Calculations on the point defect O(N) (site 2 of 3) in Hf3Zr4N7 in R3, #146 (sublattice concentration 1/14) with OFR2 yield a density of electronic states g(E) within roughly 0.4 eV on either side of the Fermi level of 0.330 states/eV per atom.
Calculations on a freestanding sheet of Nb2MoS6 with LDA (VWN) yield a density of electronic states g(E) within roughly 0.4 eV on either side of the Fermi level of 0.616 states/eV per atom.
With DFT (PBEsol), we obtain for the point defect Pt(Ti) in ZrTiSe4 in P2/m, #10 (sublattice concentration 1/4) a density of electronic states g(E) within roughly 0.4 eV on either side of the Fermi level of 0.248 states/eV per atom.
With DFT (PBEsol), we obtain for the point defect Ga(Cu) in CaCu2O3 in Pmmn, #59 (sublattice concentration 1/16) a density of electronic states g(E) within roughly 0.4 eV on either side of the Fermi level of 0.292 states/eV per atom.
Calculations on the point defect Co(Ni) in NiCu3 in I4/mmm, #139 (sublattice concentration 1/8) with DFT (r2SCAN) yield a density of electronic states g(E) within roughly 0.4 eV on either side of the Fermi level of 0.532 states/eV per atom, a degree of spin polarisation around E_F of -3.88 % and a largest single-site spin moment (m_max) of 1.885 μB.
With DFT (LDA), we obtain for the point defect Hg(In) in Ca2Zn3In in Cm, #8 (sublattice concentration 1/4) a density of electronic states g(E) within roughly 0.4 eV on either side of the Fermi level of 0.513 states/eV per atom.
With HSE06+D3(BJ), we obtain for SnPt3SSe7 in P3m1, #156 a density of electronic states g(E) within roughly 0.4 eV on either side of the Fermi level of 0.065 states/eV per atom.
With r²SCAN+D3(BJ)-ATM, we obtain for Pd6Cu5Ge in Cmmm, #65 a density of electronic states g(E) within roughly 0.4 eV on either side of the Fermi level of 0.267 states/eV per atom.
With r²SCAN+SOC, we obtain for Ba3Sn8Bi in P3m1 a density of electronic states g(E) within roughly 0.4 eV on either side of the Fermi level of 0.405 states/eV per atom.
Calculations on Al substituting for Ga in SrIn6Ga2 in P4/mmm (1 in 8) with DFT (r2SCAN) yield a density of electronic states g(E) within roughly 0.4 eV on either side of the Fermi level of 0.412 states/eV per atom.
With DFT (PBEsol), we obtain for the point defect N(Se) in Bi3SeS3 in P2_1/m, #11 (sublattice concentration 1/4) a density of electronic states g(E) within roughly 0.4 eV on either side of the Fermi level of 0.168 states/eV per atom.
Calculations on the point defect V(Co)⁰ in TaCoSi in Pnma, #62 (24 atoms/cell) with DFT (r2SCAN) yield a density of electronic states g(E) within roughly 0.4 eV on either side of the Fermi level of 0.477 states/eV per atom.
With DFT (r2SCAN), we obtain for the point defect N(i)⁰ in Ba5TaN4F2 in Amm2, #38 (36 atoms/cell) a density of electronic states g(E) within roughly 0.4 eV on either side of the Fermi level of 0.000 states/eV per atom.
With DFT (PBEsol), we obtain for the point defect V(Zn)⁰ in SrMg5Zn2 in Immm, #71 (24 atoms/cell) a density of electronic states g(E) within roughly 0.4 eV on either side of the Fermi level of 0.487 states/eV per atom.
Calculations on the point defect Al(Ni) in FePtNi2 in P4/mmm, #123 (sublattice concentration 1/16) with DFT (PBEsol) yield a density of electronic states g(E) within roughly 0.4 eV on either side of the Fermi level of 0.945 states/eV per atom, a degree of spin polarisation around E_F of -56.34 %, a net magnetic moment of the simulation cell (spin only) of 36.64 μB and a largest single-site spin moment (m_max) of 3.033 μB.
With hybrid DFT (HSE06), we obtain for the point defect V(Si)⁰ in ScZrSi in P4/nmm, #129 (24 atoms/cell) a density of electronic states g(E) within roughly 0.4 eV on either side of the Fermi level of 0.588 states/eV per atom.
With SCAN+rVV10, we obtain for the point defect V(W)⁰ (next to 2 Ge and 8 Si) in W3MoGeSi7 in Imm2, #44 (36 atoms/cell) a density of electronic states g(E) within roughly 0.4 eV on either side of the Fermi level of 0.116 states/eV per atom.
Calculations on Ta substituting for Sc in ScNi2In in Fm-3m (1 in 8) with hybrid DFT (HSE06) yield a density of electronic states g(E) within roughly 0.4 eV on either side of the Fermi level of 0.467 states/eV per atom.
With DFT (LDA), we obtain for the point defect In(W) (site 2 of 2) in TaNbW2Se8 in P3m1, #156 (sublattice concentration 1/8) (remark: doubtful: the cells may differ in a second way, such as a distortion that only some of them made, so their differences needn't come from the stated change) a density of electronic states g(E) within roughly 0.4 eV on either side of the Fermi level of 0.517 states/eV per atom.
Calculations on the point defect As(V) in Cu3Au-type VPt3 (As doping level: 25%) with DFT (PBEsol) yield a density of electronic states g(E) within roughly 0.4 eV on either side of the Fermi level of 1.060 states/eV per atom, a degree of spin polarisation around E_F of 40.20 %, a net magnetic moment of the simulation cell (spin only) of 3.495 μB and a largest single-site spin moment (m_max) of 1.118 μB.
With hybrid DFT (HSE06), we obtain for Sr substituting for Ba (site 2 of 2) in BaGaGe in P63/mmc (1 in 12) a density of electronic states g(E) within roughly 0.4 eV on either side of the Fermi level of 0.366 states/eV per atom.
Calculations on the point defect Ta(Sc) in ScRhPt2 in P4/mmm, #123 (sublattice concentration 1/8) with rev-vdW-DF2 yield a density of electronic states g(E) within roughly 0.4 eV on either side of the Fermi level of 0.749 states/eV per atom.
With DFT (PBEsol), we obtain for the point defect Sn(Mg)⁰ in MgSn5 in P-62m, #189 (36 atoms/cell) (remark: doubtful) a density of electronic states g(E) within roughly 0.4 eV on either side of the Fermi level of 0.504 states/eV per atom.
With hybrid DFT (HSE06), we obtain for Mg8YZn4 in I4/mmm, #139 a density of electronic states g(E) within roughly 0.4 eV on either side of the Fermi level of 0.296 states/eV per atom.
Calculations on the point defect Vac(V)⁰ in VTa4NbC6 in P-3m1, #164 (48 atoms/cell) with DFT (r2SCAN) yield a density of electronic states g(E) within roughly 0.4 eV on either side of the Fermi level of 0.333 states/eV per atom.
With DFT (r2SCAN), we obtain for the point defect As(Si)⁰ in Ti2SiAs3 in P-4m2, #115 (48 atoms/cell) a density of electronic states g(E) within roughly 0.4 eV on either side of the Fermi level of 0.319 states/eV per atom.
With DFT (PBEsol), we obtain for the point defect O(N) (next to 4 Hf and 2 Zr) in Hf2ZrTiN4 in P4/mmm, #123 (sublattice concentration 1/16) a density of electronic states g(E) within roughly 0.4 eV on either side of the Fermi level of 0.375 states/eV per atom.
Calculations on FeCoGa in I4mm, #107 with hybrid DFT (HSE06) yield a density of electronic states g(E) within roughly 0.4 eV on either side of the Fermi level of 0.360 states/eV per atom, a degree of spin polarisation around E_F of -50.16 % and a largest single-site spin moment (m_max) of 3.034 μB.
With DFT (r2SCAN), we obtain for P substituting for C (next to 3 Nb and 3 Zr) in ZrNb3Al2C2 in P3m1 (1 in 8) a density of electronic states g(E) within roughly 0.4 eV on either side of the Fermi level of 0.386 states/eV per atom.
With hybrid DFT (HSE06), we obtain for the point defect Li(i)⁰ in SrCuTeO6 in P312, #149 (27 atoms/cell) (remark: doubtful: the run may have ended in a false, metastable or unconverged electronic or spin state) a density of electronic states g(E) within roughly 0.4 eV on either side of the Fermi level of 0.136 states/eV per atom, a degree of spin polarisation around E_F of 99.99 % and a largest single-site spin moment (m_max) of 0.825 μB.
With HSE06+D3(BJ), we obtain for the point defect V(W)⁰ (site 2 of 3) in NbW3S3Se5 in Cm, #8 (24 atoms/cell) (remark: doubtful: the cell, or its vacuum, may be too small for this result) a density of electronic states g(E) within roughly 0.4 eV on either side of the Fermi level of 0.049 states/eV per atom.
Calculations on the point defect V(Fe)⁰ (site 1 of 2) in UFe8Al4 in C2/m, #12 (26 atoms/cell) with DFT (LDA) (remark: doubtful) yield a density of electronic states g(E) within roughly 0.4 eV on either side of the Fermi level of 1.264 states/eV per atom, a degree of spin polarisation around E_F of -19.52 %, a net magnetic moment of the simulation cell (spin only) of 16.14 μB and a largest single-site spin moment (m_max) of 1.550 μB.